First-principles data

When Li3Sc2TiS6 [C2/m, #12] is calculated with r2SCAN shifted to the HSE06 gap, the long-wavelength refractive index is 2.48, the ion-clamped dielectric constant is 6.15, the real refractive index (589 nm) is 2.63, the birefringence Δn at long wavelengths is 0.221, the 589 nm birefringence is 0.333 and the direct absorption edge (α = 1 μm⁻¹) is 1.77 eV. When K3PaSn2Te6 [C2/m, #12] is calculated with r2SCAN+rVV10 shifted to the HSE06 gap, the long-wavelength refractive index is 2.88, the ion-clamped dielectric constant is 8.29, the real refractive index (589 nm) is 3.68, the birefringence Δn at long wavelengths is 0.503, the 589 nm birefringence is 1.281 and the direct absorption edge (α = 1 μm⁻¹) is 1.91 eV.